Computed values

r²SCAN + SOC predicts that Ag$_{3}$PS$_{3}$ (#15) has a SOC-induced valence-band spin splitting of 0.00 meV, a valence-band spin-splitting coefficient α of 0.00 eV Å, a conduction-electron spin splitting of 0.00 meV and a conduction-band spin-splitting constant α of 0.00 eV Å.